{"compound": "wurtzite GaN", "space_group": "P63mc", "system": "Nb on Ga's site, net spin 0 μB at charge +2 and 1 μB at charge +1", "method": "HISS", "remark": "from an extrapolated curve; such barriers missed their lab check, and real ones can be far lower", "classical electron trapping barrier from configuration-coordinate potential energy curves, defect charge +2 before capture [eV]": 0.22}
{"compound": "OH-terminated SiO₂(101) (α-cristobalite, single silanols, 4.9 OH nm⁻²)", "system": "etch step (*O)3Si(OCH3) + HF(g) + H2O(g) → (*O)2SiF(OCH3) + *OH + H2O(g) (HF breaking the Si-O back bond, with H2O as the proton's relay), 1.63 nm² supercell", "method": "RPBE//r2SCAN+rVV10", "remark": "not checked against measurements; the product is barely a minimum", "reaction energy before product desorption (relative to isolated reactants) [eV]": 0.71}
{"compound": "O/Pt(111) with 30.0 O atoms nm⁻² adsorbed on the originally clean surface", "system": "surface unit cell of 0.80 nm²", "method": "r2SCAN+rVV10", "remark": "a rebuilt layer, which a real surface needn't reach; r2SCAN+rVV10's magnetism here may be an artefact", "average Bader charge, before surface modification, on surface Pt atoms that receive 1 added O [e]": 0.04, "final-state mean Bader charge of surface platinum bonded to 1 added O [e]": 0.33, "average backbond length to Pt before the modification for surface Pt bound to 1 of the added O (intact backbonds only) [Å]": 2.772, "⟨d(Pt–Pt)⟩ of the intact back bonds after modification for surface Pt bonded to 1 of the added O atoms [Å]": 2.819}
{"compound": "gas-phase reaction Sc(acac)3 → Sc(CH3C(O)CHC(CH2)O)(acac) + Hacac", "system": "Hacac: acetylacetone (enol), acac: acetylacetonate", "method": "PBE0-D3(BJ)", "remark": "not checked against measurements", "molar enthalpy of reaction at 298 K [kJ mol⁻¹]": 275.0, "reaction entropy at 298 K and 1 bar [J/(mol K)]": 186}
{"compound": "the reaction CH2C(CH)CCH* → CH2C(C)CCH* + H* on Ru/Si-terminated CsCl-type RuSi(110)", "method": "RPBE//rev-vdW-DF2", "remark": "the surface itself rearranges", "intrinsic activation energy of the surface step, from the adsorbed reactant [eV]": 1.17}
{"compound": "non-crystalline In-Ga oxide of metal composition In:Ga = 3:1", "system": "In atom (bonded to 6 O at 2.06 to 2.30 Å), no defects, quench #2", "method": "r2SCAN meta-GGA", "remark": "such values missed their lab check, which had only other elements; a learned potential made the glass", "¹¹⁵In NMR quadrupolar coupling parameter C_Q [MHz]": 204, "electric field gradient asymmetry parameter": 0.81}
{"compound": "a free-standing (101) film of 6 cation layers cut from rutile (P42/mnm) TiO2", "system": "at +2% biaxial strain, bare", "method": "r2SCAN+rVV10", "remark": "not checked against measurements; these methods wrongly put other TiO2 phases below rutile", "energy relative to the bulk rutile (P42/mnm) phase without strain [meV per cation]": 408.5, "energy of the equally strained crystal that it was cut from relative to the bulk rutile (P42/mnm) phase without strain [meV per cation]": 30.1}
{"compound": "non-crystalline In-Zn oxide of metal composition In:Zn = 2:1", "system": "O atom (bonded to 2 In and 2 Zn; 2.66 Å from the defect) at interstitial H (charge -1; as H on metal; nearest metals Zn at 1.6 Å, Zn at 1.7 Å, In at 3.0 Å, Zn at 3.3 Å and In at 3.4 Å)", "method": "HSE06 on r2SCAN geometries", "remark": "such values missed their lab check; a learned potential made the glass; usually not the lowest form at this charge; the sign means little, as η is near 1", "¹⁷O C_Q [MHz]": 3.15}
{"compound": "β-Ga2O3 (C2/m) with Sn on 2.5% of the Ga sites (9.5×10²⁰ cm⁻³)", "system": "periodic array of neutral dopants, site beside 6 O, at the undoped r2SCAN lattice, no spin-orbit coupling", "method": "HSE06 on r2SCAN geometries", "remark": "not checked against measurements", "host-core-aligned shift of the valence band maximum (VBM) with doping [eV]": -0.037, "fraction of spectral weight preserved at the valence band edge [%]": 97, "atom-projected weight of Sn at the valence band edge EV [%]": 0.0, "CBM shift upon doping, with host-core alignment [eV]": -0.200, "unfolded spectral weight of the conduction band minimum [%]": 99, "Sn contribution to the conduction band minimum [%]": 3.8}
{"compound": "gaseous Co(CO)(NO)", "system": "name: carbonyl(nitrosyl)cobalt", "method": "binary-encounter-Bethe (BEB) theory on Hartree-Fock orbitals with an ωB97M-V threshold", "remark": "not checked against measurements; its ionization threshold is unsure; Hartree-Fock's electronic state may differ from DFT's; spin-contaminated", "maximum total electron ionization cross section σ_max [Å²]": 8.09, "electron ionization (EI) cross-section peak energy [eV]": 104}
{"compound": "bare (110)-oriented tungsten surface", "system": "intact adsorbed NMe3, at a coverage of 0.88/nm²", "method": "r2SCAN on r2SCAN+rVV10 geometries", "surface work function in the presence of the adsorbate [eV]": 3.83}
{"compound": "aqueous-phase [In(H₃SiO₄)(H₂O)₅]2+", "system": "octahedral, singlet, ligand bound by 1 O, protonated at O ×3; ligand, in any protonation state: silicate", "method": "ωB97M-V/SMD//B3LYP-D4 with no outer waters", "ε_HOMO [eV]": -11.483, "LUMO energy (may be a diffuse state) [eV]": -0.069, "continuum solvation energy [kJ mol⁻¹]": -957.1, "molecular dipole moment referenced to the center of mass [D]": 15.84}